Simulation summary

According to BEEF-vdW, Cu2Ni3Pd2 (space group Cm) (remark: doubtful: it includes the strain energy of another functional's geometry) has a mixing energy relative to Cu2Pd5 and Cu2Ni5 in the C2/m structure of 22.07 meV per atom.